{"formula": "a-InGaZnO4 model prepared by cooling at 270 K/ps", "case": "O atom (neighbours In at 2.03 Å (which has 5 O), In at 2.15 Å (5 O), In at 2.28 Å (6 O)), defect-free, quenched sample 8, 1 eV broadening, energy scale calibrated to ZnO's measured peak", "xc": "LAK with a full core hole on r²SCAN geometries", "remark": "not checked against measurements; a learned potential made the glass", "O K-edge absorption cross section at the 1st of 4 peaks [Mb]": 1.01, "oxygen K-edge photoabsorption cross section at peak 2 of 4 [Mb]": 0.73, "O K-edge XANES intensity at the top of peak 3 of 4 (as a cross section) [Mb]": 0.42, "O K-edge XAS peak cross-section (peak 4 of 4) [Mb]": 0.50}
{"formula": "a-In-Ga-O (cation ratio In:Ga = 2:1)", "case": "O atom (neighbours Ga at 1.97 Å (which has 5 O), In at 2.17 Å (6 O), Ga at 2.18 Å (5 O), In at 2.19 Å (7 O)), defect-free, quenched sample 5, 1 eV broadening, energy scale calibrated to ZnO's measured peak", "xc": "LAK with a full core hole on r²SCAN geometries", "remark": "not checked against measurements; a learned potential made the glass", "O K-edge absorption cross section at the 1st of 3 peaks [Mb]": 1.06, "oxygen K-edge photoabsorption cross section at peak 2 of 3 [Mb]": 0.69, "O K-edge XANES intensity at the top of peak 3 of 3 (as a cross section) [Mb]": 0.59}